DFT results

crystal & space group & theory & volume [Å³ per atom] \\
\hline
tetragonal Sn3Pt4Sr2As & P-4m2, tetragonal & r2SCAN & 23 \\
rhombohedral PdNa6P2 & R-3m, rhombohedral & r2SCAN & 21 \\
monoclinic ScCa2LiSe4 & P2/m, monoclinic & r2SCAN & 23 \\
monoclinic Ti2BaTeO8 & C2/m, monoclinic & r2SCAN & 16 \\